Task: estimate the RPBE at r2SCAN's lattice result for the F–N complex (F(O)–N(O)) in A-La₂O₃ (charge 0, at a 6-fold site of O and a 4-fold site of O, Cs symmetry).
Answer: average distance between the defect N atom and 4 neighboring La atoms 2.352 Å and average distance between the defect F atom and 6 neighboring La atoms 2.803 Å